First-principles data

the reaction CH3CH2OH* → CH3CHOH* + H* on Mo(110) precovered with 10.7 F per nm², 1.12 nm² cell | rev-vdW-DF2 (remark: this method missed its lab check on clean surfaces' barriers; the layer rearranges into a higher form than its reference, and a lower one may exist; the layer has a lower arrangement that the search missed; the barrier may be too high, as the path starts above the reactants' lowest state) | reverse activation barrier from the separately adsorbed products: 1.01 eV